First-principles data

Formula; Theory; Remark; Bond dissociation enthalpy at 298 K [kJ/mol]
gas-phase reaction BMe2(NEt2) → BMe(NEt2) + Me; CCSD(T)//PBE0-D3(BJ); not checked against measurements; 424.6